DFT results

compound, space group, theory, result
Pt₃GaO₈, "R3̄m, #166", r2SCAN+rVV10, saturation magnetic polarisation Js 0.084 T; P(EF) -99 %
Na2CeCl5, Cmcm, r2SCAN+U, saturation magnetic polarisation Js 0.046 T